First-principles data

Calculations on TaMoC$_{2}$ (P-3m1) with GGA-PBE yield a density of states within about 0.2 eV of the Fermi level of 0.583 states/eV per atom, a mean Fermi velocity of 3.793 10⁵ m/s, a Drude plasma energy (mean over directions) of 4.916 eV, a Drude plasma energy (in the basal plane) of 5.023 eV, a Drude plasma energy (along c) of 4.696 eV and a resistivity times mean free path, ρλ (mean over directions) of 9.010 10⁻¹⁶ Ω m².